Calculated properties

gas-phase dissociation ZrCpF2 → ZrF2 + Cp
functional: PBE0-D3(BJ)//ωB97X-D3(BJ)
remark: not checked against measurements; a ground state's spin is unsure
BDE at 0 K: 4.58 eV

RuAl (Pm-3m), free-standing 1.04 nm thick (100) film, 7 atomic layers, both faces Al-terminated, 300 K, current along [010]
functional: r2SCAN
remark: not checked against measurements
ballistic-limit G/W: 10.2 G₀/nm
specific ballistic conductance Gb/A: 0.755 ×10¹⁵ S/m²
(G_bal/A)/(G_bal/A)_bulk: 0.596
ratio of electrical conductivity to that of the bulk for a common constant relaxation time: 0.603

amorphous Si3N4 with 4.3 NH2 and 4.3 NH per nm², surface N atom (bonded to 2 H and Si, and to Mo of the adsorbate; donating 2 H bonds to N; 0.7 Å below the adsorbate-free surface's top heavy atom) beside intact adsorbed Mo(NMe2)4, coverage 0.86 per nm²
functional: r2SCAN+rVV10
remark: one small patch, and a learned potential made the glass; the surface is metastable, as it has a lower form; partly dissociated, with a bond stretched by over 18%; a bond of the surface opens
smallest bonded N–H distance: 1.02 Å
d_max(N–H): 1.03 Å
N-Si bond distance: 1.75 Å
N–Mo(ads) bond length: 2.33 Å
shortest H···acceptor distance for H-bonds donated to N: 1.83 Å

amorphous InGaZnO4 (cooled at 3 K/ps), O atom (bonded to 1 In, 1 Ga and 1 Zn; 2.74 Å from the defect) at an O vacancy (charge 0; the missing O was bonded to 1 In, 1 Ga and 2 Zn; nearest metals Ga at 1.6 Å, Zn at 1.9 Å, Zn at 2.5 Å, In at 2.5 Å and Ga at 3.5 Å)
functional: r2SCAN
remark: not checked against measurements; a learned potential made the glass; with the core hole its sign may differ
initial-state O 1s binding energy relative to the average for oxygen in the defect-free film: -0.12 eV
initial-state chemical shift of the O 1s XPS binding energy from the same atom's defect-free value: 0.11 eV

SiO2 on Si0.5Ge0.5(001) strained to Si, O atom (bonded to 2 Si at 1.64 to 1.65 Å with an angle of 142°; 0.4 Å into the Si0.5Ge0.5 from the interface) in a stack
functional: PBEsol ΔSCF on HSE06 geometries
remark: atoms' shifts narrowly missed their lab check; one small model of the interface; the alloy is an ordered stand-in; includes this model's interface dipole
O 1s BE shift (reference: mean peak position inside the amorphous SiO₂ film): -1.35 eV
O 1s BE shift due to initial-state effects, relative to the average BE inside the a-SiO₂ layer: 0.07 eV
O 1s binding-energy shift due to final-state effects (reference: average line inside the amorphous SiO₂ film): -1.42 eV

gaseous MoCl3(NEt2), name: trichloro(diethylamido)molybdenum
functional: PBE0-D3(BJ)//ωB97X-D3(BJ)
remark: not checked against measurements
IE_v: 7.72 eV
adiabatic ionization energy: 7.32 eV
vertical electron affinity (VEA): 1.24 eV
adiabatic electron affinity Eea: 2.03 eV
anion vertical detachment energy: 2.94 eV

hydroxylated β-Ga2O3(010), with 5.8 terminal OH and 5.8 bridging OH per nm², reaction O-H* + O-GaEt2* → (O)2GaEt* + C2H6 (later ligand exchange; following O-H* + GaEt3 → O-GaEt2* + C2H6; the grafted Ga is bonded to one O and one OH of the surface), 1.37 nm² cell
functional: r2SCAN+rVV10
remark: not checked against measurements
energy change of reaction, final state = separated products: -0.19 eV
overall reaction energy to separated products, best site found: -0.36 eV
energy change of reaction up to the adsorbed products: -0.58 eV
energy required to desorb the gaseous product: 0.40 eV

an N dangling bond (backed by two Si) with added H near the interface of Si2N2O on Si(001), 4.7 Å into the amorphous Si2N2O from interface 2
functional: HSE06
remark: one site in one model; shallow levels aren't counted; a lower structure may be missing
stable charge q for EV ≤ EF ≤ EC of Si: 0.00 e